DFT results

compound & space group & case & theory & remark & energy of formation [eV] \\
\hline
HCrO2 & No. 9 & neutral O monovacancy (site 1 of 2), 32-atom cell, from the pure elements & MS-PBEl & doubtful: it includes the strain energy of another functional's geometry & 3.87 \\
CeOsSi3 & No. 107 & neutral Ce monovacancy, 25-atom cell, from the pure elements & mBEEF & doubtful: it includes the strain energy of another functional's geometry & 5.01 \\
Ba3Ga2 & P4/mbm & neutral Kr interstitial, 30-atom cell, Ba-rich & r2SCAN+SOC & doubtful: it includes the strain energy of another functional's geometry & 1.48 \\
CaRh6As4 & No. 187 & neutral interstitial H atom, 33-atom cell, from the pure elements & r2SCAN-L & doubtful: it includes the strain energy of another functional's geometry & 0.63 \\
Ge5Si & R32 & neutral Si vacancy, 48-atom cell, Ge-rich & r2SCAN & - & 3.07 \\
Al3N2P & No. 8 & neutral N monovacancy (site 4 of 4), 36-atom cell, from the pure elements & PBEsol & - & 4.01 \\
AuAg12In2Sn & No. 99 & neutral Ag monovacancy (site 8 of 8), 32-atom cell, from the pure elements & PET-OMAD-S (machine-learned potential) & - & 0.64 \\
TaNbWAl9 & Fmm2 & neutral Ta-on-Al antisite (next to 8 Al, 1 Nb, 1 Ta and 2 W), 36-atom cell, from the pure elements & HSE06 & doubtful: it includes the strain energy of another functional's geometry & 0.75 \\
TaNb3P4 & No. 1 & neutral P monovacancy (site 4 of 5), 32-atom cell, from the pure elements & r2SCAN+SOC & doubtful: it includes the strain energy of another functional's geometry & 4.42 \\
KCuH2 & No. 122 & neutral Cu monovacancy, 32-atom cell, from the pure elements & TM & doubtful: it includes the strain energy of another functional's geometry & 0.80 \\
SrY2Al9 & No. 166 & neutral Y interstitial, 48-atom cell, from the pure elements & HSE06 & doubtful: it includes the strain energy of another functional's geometry & 3.19 \\
Au2CuSn3 & No. 149 & neutral Cu monovacancy, 36-atom cell, from the pure elements & vdW-DF & doubtful: it includes the strain energy of another functional's geometry & -0.11 \\